Simulation summary

According to DD-PBE0 on HSE06 geometries, N on O's site next to N on O's site in bixbyite In2O3 in Ia-3 (charge +2, spin 1, about C2 symmetry, nucleus: In with 5 O at 2.11 to 2.20 Å and 1 N at 2.47 Å, 2.47 Å from the atom with the most spin, mean of 2 alike) has a CQ(¹¹⁵In) of 244 MHz and a local spin population from Voronoi analysis of 0.028 electrons.